Simulation summary

CoGe₂ (Cmce, orthorhombic), (001) in-plane biaxial strain of +1.5%, no out-of-plane cell relaxation by HSE -> electronic density of states near the Fermi level (within about 0.4 eV) 0.275 states/eV per atom, E_strain 6.682 meV atom⁻¹, mean in-plane normal stress in the tension-positive convention 4.915 GPa
YAgZn (P-6m2), on the lattice of YAgAl by GGA-PBEsol -> electronic density of states near the Fermi level (within about 0.4 eV) 0.746 states/eV per atom, intraband plasma frequency ωp (isotropic average) 5.008 eV, bare in-plane plasma frequency ωp,ab 5.119 eV, intraband plasma energy for polarisation parallel to the c axis 4.777 eV, ρ0λ averaged over transport directions 10.73 10⁻¹⁶ Ω m², ρλ perpendicular to the c-axis 10.70 10⁻¹⁶ Ω m²
Ta₂HfSi₃C₆ (P3m1, trigonal) by r2SCAN-L -> electronic density of states near the Fermi level (within about 0.4 eV) 0.301 states/eV per atom
Y2Ru4Ge2AsP (Amm2) by WC -> electronic density of states near the Fermi level (within about 0.4 eV) 0.404 states/eV per atom
Ti₆Al₃C₂N (Cm, monoclinic), biaxially strained by +2.4% in the (010) plane by OFR2 -> electronic density of states near the Fermi level (within about 0.4 eV) 0.468 states/eV per atom, E_strain 15.26 meV atom⁻¹, mean in-plane normal stress in the tension-positive convention 7.549 GPa
PdNi₂Ga (P4/mmm, tetragonal) by r²SCAN -> electronic density of states near the Fermi level (within about 0.4 eV) 0.656 states/eV per atom, spin polarization P close to the Fermi level -57.51 %, maximum zone-centre phonon frequency ω_max of the modelled cell 273.4 cm-1, largest atomic spin magnetic moment 0.470 Bohr magnetons
SrCdIn (Imm2, orthorhombic) by vdW-DF-cx -> electronic density of states near the Fermi level (within about 0.4 eV) 0.433 states/eV per atom
V3MoS5Se3 (P3m1), on the lattice of W3MoS5Se3 by MS-PBEl -> electronic density of states near the Fermi level (within about 0.4 eV) 0.179 states/eV per atom, spin polarization P close to the Fermi level -48.59 %, largest atomic spin magnetic moment 1.016 Bohr magnetons
Au₄In₇Pd (P4̄3m, cubic) by rSCAN -> electronic density of states near the Fermi level (within about 0.4 eV) 0.398 states/eV per atom
Ti₂IrAl₂ (P1̄, triclinic) by HSE -> electronic density of states near the Fermi level (within about 0.4 eV) 0.547 states/eV per atom
VGe (P2₁3, cubic) by LDA -> electronic density of states near the Fermi level (within about 0.4 eV) 0.674 states/eV per atom
TaNbCo4B4 (Cmmm) by HSE -> electronic density of states near the Fermi level (within about 0.4 eV) 0.320 states/eV per atom, arithmetic mean of the Voigt and Reuss shear moduli 210.1 GPa, E_VRH 516.2 GPa, maximum zone-centre phonon frequency ω_max of the modelled cell 628.5 cm-1, excess enthalpy over a mechanical mixture of I4/mmm NbCo₂B₂ and I4/mmm TaCo₂B₂ -0.790 meV atom⁻¹, ν (Hill average) 0.228
PdNiAs (P-62m) by SCAN -> electronic density of states near the Fermi level (within about 0.4 eV) 0.545 states/eV per atom
LaYBi (P4/nmm, tetragonal) by r²SCAN -> electronic density of states near the Fermi level (within about 0.4 eV) 0.886 states/eV per atom
L12 CrNi₃ by HSE -> electronic density of states near the Fermi level (within about 0.4 eV) 0.626 states/eV per atom, spin polarization P close to the Fermi level 12.36 %, largest atomic spin magnetic moment 3.216 Bohr magnetons
NbTiS₄ (P1̄, triclinic) by rVV10 -> electronic density of states near the Fermi level (within about 0.4 eV) 0.509 states/eV per atom, maximum zone-centre phonon frequency ω_max of the modelled cell 373.1 cm-1